Computed values

HSE06 hybrid DFT gives the (001) surface of Mg2Au9 (C2/m) (12.4 Å film) (remark: doubtful: it includes the strain energy of another functional's geometry) a surface energy per unit area of 1.08 J/m².
PBEsol+D3 predicts that the RbLiGeF₆ (112̄0) surface (P312) (10.4 Å thick film) (remark: doubtful: it includes the strain energy of another functional's geometry) has a surface energy per unit area of 0.73 J/m².
r2SCAN+SOC gives a neutral vacancy on the Ag sublattice (VAg) in Hf₂ZrAgN (P4/mmm) (supercell of 30 atoms) a mean density of states in a window of roughly ±0.4 eV centred on E_F of 0.721 states/eV per atom.
HISS gives the BaPtPdAl₂ (1 1 0) surface (Cmme) (6.7 Å thick film) (remark: doubtful: it includes the strain energy of another functional's geometry) a surface energy per unit area of 0.83 J/m².
r2SCAN+rVV10 predicts that the CoPd₂ (0 0 1) surface (I4/mmm) (11.1 Å thick film) (remark: doubtful: it includes the strain energy of another functional's geometry) has a surface energy per unit area of 1.79 J/m².
HISS predicts that the (11-20) surface of La2LuScO6 (P-6m2) (3.8 Å film) has an electron affinity (EA) of 1.49 eV.
r2SCAN meta-GGA predicts that a Pt atom occupying a Pd lattice site (PtPd) (12-fold site) in Pd₇SnP₂ (Fmmm) (1 in every 21 substituted) has an energy of substitution of 0.19 eV.
r2SCAN meta-GGA predicts that S substituting for Cl (site 2 of 2) in Ag4Cl3Br (I-42m) (1 in 12) (remark: doubtful) has a total spin moment m_s of the cell of 0.333 μB and a highest spin magnetic moment among all atomic sites of 0.099 μB.